Formula & Symmetry & System & Theory & Result \\
\hline
rutile GeO2 & P4_2/mnm & Ge-site Si paired with a Ge monovacancy, charge -2, spin 1, about C1 symmetry, nucleus: Ge with 6 O at 1.85 to 1.91 Å, 1.91 Å from the atom with the most spin & r²SCAN on HSE06 geometries & quadrupole coupling eQVzz/h of ⁷³Ge 12.0 MHz; net spin on the atom (in its Voronoi cell) -0.009 electrons \\
hexagonal La2O3 & - & La-site Ge paired with a native O interstitial, charge +2, spin 1/2, about C1 symmetry, nucleus: Ge with 4 O at 1.76 to 1.81 Å, part of the defect, 2.79 Å from the atom with the most spin & HSE06 & quadrupole coupling eQVzz/h of ⁷³Ge -38.4 MHz; field-gradient asymmetry η 0.05; net spin on the atom (in its Voronoi cell) -0.001 electrons; net s spin on the atom (in its PAW sphere) -0.001 electrons; net p spin on the atom (in its PAW sphere) -0.001 electrons \\